Calculated properties

[BLYP] ZrTiCo2As2 (space group P-4m2): calculated energy band gap = 1.09 eV